Computed values

Calculations on the neutral point defect In_La in tetragonal CaLa2InO [P4/mmm] (supercell of 30 atoms) with DFT (r2SCAN) yield a mean outward relaxation of the nearest neighbours around the defect of 0.129 Å and a max. displacement of host atoms of 0.156 Å.
With MACE-MPA-0 (machine-learned potential), we obtain for the point defect Ga_Zn in rhombohedral ZnInPS [R3m] (sublattice concentration 1/7) an energy of substitution of 0.5 eV.
Calculations on tetragonal Mo2RhNi [I4/mmm] with DFT (r2SCAN) yield a computed VBM–CBM gap of 0.0 eV.
Calculations on the point defect Hf_Nb in rhombohedral Mg2ScNbO6 [R3] (sublattice concentration 1/4) with TM (remark: doubtful: it includes the strain energy of another functional's geometry) yield an energy of substitution of 0.5 eV.